Calculated properties

r2SCAN+rVV10 gives tetragonal P42/nmc Hf₀.₅Zr₀.₅O₂ with Sc substituting 6.25% of the cation sites and H substituting 3.12% of the anion sites (stress-free, one quasi-random Hf15Zr15Sc2O62H2 cell) an effective coordination number of O of 3.4, a mean interatomic distance from O to its bonded neighbors of 2.145 angstrom, an effective coordination number of H of 2.5 and a mean interatomic distance from H to its bonded neighbors of 2.097 angstrom.

r2SCAN+rVV10 gives HfO₂ with the monoclinic P21/c structure and dual cation substitution by Mg (6.25%) and W (6.25%) (stress-free, one quasi-random Hf28Mg2W2O64 cell) an effective coordination number of O of 3.3 and a mean interatomic distance from O to its bonded neighbors of 2.108 angstrom.

r2SCAN+rVV10 predicts that orthorhombic antipolar HfO₂ (space group No. 61, Pbca) containing aluminum on 6.25% and niobium on 6.25% of its cation sites (clamped to the polar phase's (001) plane at 0% biaxial strain, in its own lowest orientation, one quasi-random Hf28Al2Nb2O64 cell) has an effective coordination number of O of 3.4 and a mean interatomic distance from O to its bonded neighbors of 2.117 angstrom.

r2SCAN+rVV10 gives Li/In co-substituted ZnO in the layered hexagonal phase, kept flat, with cation-site fractions of 25% and 25%, respectively (stress-free, one quasi-random Zn24Li12In12O48 cell) an effective coordination number of O of 4.3 and a mean interatomic distance from O to its bonded neighbors of 2.050 angstrom.

r2SCAN+rVV10 predicts that Mg-substituted polar orthorhombic Hf₀.₂₅Zr₀.₇₅O₂ with Mg on 6.25% of cation sites and 3.12% of the O sites vacant to compensate it (stress-free, one quasi-random Zr23Hf7Mg2O62 cell) has an effective coordination number of O of 3.4 and a mean interatomic distance from O to its bonded neighbors of 2.133 angstrom.

r2SCAN+rVV10 gives rocksalt-structured ZnO with 16.7% of its cation sites taken by Na and 16.7% by Y (stress-free, one quasi-random Zn32Na8Y8O48 cell) an effective coordination number of O of 5.4 and a mean interatomic distance from O to its bonded neighbors of 2.172 angstrom.